Computed values

Task: estimate the r2SCAN+rVV10 result for a Ga2Se3 monolayer (α-In2Se3 prototype) (at -2% biaxial strain, in a form with both metals fourfold, on the polar form's lattice) (remark: not checked against measurements).
Answer: energy relative to the polar phase 70.15 meV per 5-atom cell

Task: estimate the DFT (PBEsol) result for an α-In2Se3-type monolayer of Ga2SeTe2 (Se-Ga-Te-Ga-Te from the bottom) (the polar form is the one with its fourfold metal below, in a form with the polarity reversed, on its own relaxed lattice) (remark: not checked against measurements; rough, as the gap is nearly or fully closed; the gap closes away from the polar form, so it's sensitive to the k-mesh).
Answer: energy relative to the polar phase 47.86 meV per 5-atom cell